* YAu3Ga2 in P-1, neutral yttrium-on-gold antisite defect (Y_Au) (next to 3 Au, 5 Ga and 2 Y), supercell of 24 atoms: SOGGA near-Fermi-level density of states (DOS, window half-width ≈ 0.4 eV) 0.400 states/eV per atom